DFT results

formula, case, method, remark, result
a-InZnO (In:Zn = 1:2), "Zn atom (bonded to 4 O; 3.90 Å from the defect) at an O vacancy (charge 0; the missing O was bonded to 2 In and 1 Zn; nearest metals In at 1.6 Å, Zn at 1.6 Å, In at 2.1 Å, Zn at 2.9 Å and Zn at 3.2 Å)", HSE06 on r2SCAN geometries, such values missed their lab check; a learned potential made the glass, quadrupole coupling C_Q of ⁶⁷Zn -15.9 MHz
amorphous In-Ga-Zn oxide (In:Ga:Zn = 4:1:1), "O atom (of a hydroxyl; neighbours Zn at 2.06 Å (which has 4 O), In at 2.28 Å (6 O), In at 2.32 Å (5 O); H at 0.969 Å; 0.97 Å from the defect) at interstitial H (charge -1; as a hydroxyl; nearest metals Zn at 2.4 Å, In at 2.6 Å, In at 2.7 Å, In at 3.0 Å and In at 3.3 Å)", HSE06 ΔSCF on r2SCAN geometries, "a learned potential made the glass; metals trap two of the electrons, and in HSE06 such forms are almost never as stable as charge +1; includes a lasting rearrangement of the glass; without the cell's charged background, about 0.2 eV higher per unit of positive charge", core-level O 1s binding-energy shift (relative to its element's mean in the defect-free film) 1.69 eV